Compound & Symmetry & System & Theory & Remark & Result \\
\hline
HfO$_{2}$ & - & primary O recoil, monoclinic baddeleyite, a < b < c, β = 99°, PKA site CN = 3 (Hf), N = 192 atoms, T = 0 K, recoil angle ≈ 3° to [100] and 34° to a bonded neighbor's direction, O atom 2.8 Å ahead at impact parameter 1.1 Å & r²SCAN molecular dynamics & - & maximum PKA displacement at a recoil energy of 11.9 eV 1.88 Å; maximum PKA displacement at a recoil energy of 14.3 eV 2.40 Å; maximum PKA displacement at a recoil energy of 17.2 eV 2.71 Å; maximum PKA displacement at a recoil energy of 20.6 eV 3.13 Å; maximum PKA displacement at a recoil energy of 24.8 eV 3.49 Å; maximum PKA displacement at a recoil energy of 27.1 eV 4.79 Å \\
amorphous In-Zn oxide (In:Zn = 1:1) & - & In atom (bonded to 5 O at 2.07 to 2.24 Å), defect-free, quenched sample 6 & LAK on r²SCAN geometries & such values missed their lab check, which had only other elements; a learned potential made the glass & QCC C_Q for In-115 -166 MHz \\
GeSe$_{2}$ (amorphous) & - & reaction Se-Se + HBr → Se-Br + H-Se of one molecule with one Se-Se bond, at one 2.41 Å bond picked for a low transition state, with the attacked Se bonded to 1 Ge and 1 Se, and the leaving Se to 1 Ge and 1 Se at an angle of 86° to the bond & rev-vdW-DF2 on r²SCAN+rVV10 geometries & not checked against measurements; a learned potential made the glass & insertion energy of the intact molecule from the gas phase to a site beside the bond in the empty glass -0.33 eV \\
reaction [CH3][N]1[SiH]2[N]([CH3])[C]12[CH3]* → cyclo[C(CH3)(NCH3)N(CH3)SiH]* on Co(0001) & - & - & harmonic transition-state theory on r²SCAN+rVV10//rev-vdW-DF2 & the same calculation in rev-vdW-DF2 missed its lab check on barriers; the path may rise further; it probably has a faster way to split; only an estimate, as no saddle converged; further bonds break past the saddle & log10 of the rate constant of the forward reaction in s⁻¹ at 200 °C -4.1; log10 of the rate constant of the forward reaction in s⁻¹ at 300 °C -1.8; log10 of the rate constant of the forward reaction in s⁻¹ at 400 °C -0.2; decadic logarithm of the backward rate coefficient in s⁻¹ at 300 °C 9.7; log10 of the reaction probability per gas-surface collision at 300 °C 0.0 \\
rutile TiO$_{2}$ & - & Ga$_\text{Ti}$ center, μ$_{tot}$(q = 0) = 1 μB, μ$_{tot}$(q = -1) = 0 μB & DD-r²SCAN & depends on the cell's size; such values missed their lab check & vertical transition energy for radiative electron capture, initial charge state 0 1.69 eV \\
α-Al2O3 & R-3c & N on O's site next to Zn on Al's site, charge -1, spin 1/2, about C1 symmetry, nucleus: Zn with 5 O at 1.94 to 2.19 Å and 1 N at 2.20 Å, part of the defect, 2.2 Å from the atom with the most spin & r²SCAN on HSE06 geometries & - & eQV_zz/h (⁶⁷Zn) 14.7 MHz; N↑ − N↓ in the atom's Voronoi cell 0.051 electrons \\
single O atom adsorbed on Ir(111) with 1.9 preadsorbed hexafluoroacetylacetonate ligands per nm² & - & 1.61 nm² cell, hfac: hexafluoroacetylacetonate & RPBE//rev-vdW-DF2 & the same calculation in rev-vdW-DF2 missed its lab check on clean surfaces; the clean surface's cell may differ in width & shift in adsorption energy vs. the clean surface (positive if weaker) 0.19 eV \\
initially clean rutile GeO$_{2}$(110) with 3.7 O atoms per nm² each replaced by 2 Br atoms & - & periodic surface cell, 1.07 nm² in area & RPBE//r²SCAN+rVV10 & a rebuilt layer, which a real surface needn't reach; sensitive to the slab's thickness; this coverage is unstable against its neighbours, or a lower structure was missed & ΔE$_{vac}$ vs. the unmodified surface (referenced to the potential deep in the slab) 0.08 eV \\
O dangling bond (backed by one Ge) near the interface of GeO$_{2}$ on Ge(110) & - & 1.8 Å into the amorphous GeO2 from interface 1, total charge 0, reaction: O-H → bare O + H in a nearby bond & DFT-HSE06 & one path at one site in one model; not checked against measurements & activation barrier in the forward direction 3.07 eV \\
reaction Ru(acac)2(CO)2* → Ru(acac)2(CO)* + CO* on Ru(10-15) & - & acac: acetylacetonate & RPBE//rev-vdW-DF2 & no saddle, as the path falls straight to the products; the top lies below the separated reactants or products & activation energy along the proposed path, from the adsorbed reactant -0.10 eV; energy of the highest point on the proposed path relative to the gas-phase reactant -0.45 eV \\
As vacancy near the HfO$_{2}$/In-terminated InAs(001) interface & - & 8.1 Å deep in InAs, measured from interface 1 (upper cation-terminated (001) face of InAs against HfO$_{2}$), 4 In neighbours & DFT-HSE06 & one site in one model; this method missed its lab check & isotropic hyperfine coupling constant A$_{iso}$ of the 115In nucleus with the most spin density, charge state -2 2174.9 MHz \\
AlN & - & Ru$_\text{Al}$ center, charge state -2, 3 unpaired electrons, free-carrier scattering neglected, defect concentration 1 × 10²⁰ cm⁻³, directionally averaged & r²SCAN + T-matrix and Boltzmann transport & this method missed its lab check on dopants that give free carriers; the defect's scattering is probably a little low; leaves out scattering by the defect's spin or reorientation & 200 K lattice thermal conductivity 142 W/mK; 400 K lattice thermal conductivity 88.3 W/mK; 600 K lattice thermal conductivity 66.8 W/mK \\